DFT results

Task: estimate the DFT (r2SCAN) result for Sc2RuCu [Fm-3m].
Answer: interband ε2 (3 eV) 12 and interband ε2 (5 eV) 9.4

Task: estimate the DFT (r2SCAN) result for BaYPd₈B₂ [P6/mmm].
Answer: interband ε2 (3 eV) 11 and interband ε2 (5 eV) 5.3